First-principles data

When CoAg (space group P2/m) is calculated with DFT-LDA (remark: doubtful: it includes the strain energy of another functional's geometry), the formation energy is 0.45 eV/atom.